Simulation summary

Q: What does ωB97M-V//ωB97X-D3(BJ) give for the gas-phase dissociation SnCl2(NH2)2 → SnCl(NH2)2 + Cl (remark: not checked against measurements)?
A: The bond cleavage energy at 0 K is 3.80 eV.

Q: What does PBE0-D3(BJ)//ωB97X-D3(BJ) give for the gas-phase dissociation 2-C5F8 → CF3CFCCCF3 + F (parent molecule: octafluoro-2-pentyne) (remark: not checked against measurements)?
A: The bond cleavage energy at 0 K is 4.17 eV.

Q: What does r2SCAN-D4//ωB97X-D3(BJ) give for the gas-phase dissociation BCl2(NMe2) → BCl(NMe2) + Cl (remark: not checked against measurements)?
A: The bond cleavage energy at 0 K is 4.99 eV.

Q: What does B2GP-PLYP-D3(BJ)//ωB97X-D3(BJ) give for cleavage of the HfH2–Cl bond in gas-phase HfH2Cl (remark: not checked against measurements)?
A: The bond cleavage energy at 0 K is 5.52 eV.

Q: What does PBE0-D3(BJ)//ωB97X-D3(BJ) give for cleavage of the SnI–I bond in gas-phase SnI2 (remark: not checked against measurements)?
A: The bond cleavage energy at 0 K is 2.69 eV.

Q: What does CCSD(T)//ωB97X-D3(BJ) give for the removal of NH3 from gaseous GaCl3(NH3) to leave GaCl3 (remark: not checked against measurements)?
A: The bond cleavage energy at 0 K is 1.32 eV.

Task: estimate the ωB97M-V//ωB97X-D3(BJ) result for cleavage of the ReBr2–Br bond in gas-phase ReBr3 (remark: not checked against measurements).
Answer: bond cleavage energy at 0 K 2.66 eV

Q: What does B2GP-PLYP-D3(BJ)//ωB97X-D3(BJ) give for cleavage of the Ru(CO)3–F bond in gas-phase RuF(CO)3 (remark: not checked against measurements)?
A: The bond cleavage energy at 0 K is 3.93 eV.